Computed values

| compound | case | method | remark | boron-11 quadrupole coupling constant (QCC) [MHz] | asymmetry parameter η | Voronoi spin population of the atom [electrons] | s-orbital spin population in the atom's PAW sphere [electrons] | p-projected spin magnetization within the atom's PAW sphere [electrons] |
|---|---|---|---|---|---|---|---|---|
| c-boron nitride | B self-interstitial, charge +2, spin 1/2, about C3v symmetry, nucleus: B with 4 N at 1.47 to 1.71 Å and 1 B at 1.72 Å, 1.72 Å from the atom with the most spin, mean of 3 alike | HSE06 hybrid DFT | this charge is never the stable one | -2.58 | 0.64 | 0.022 | -0.001 | 0.006 |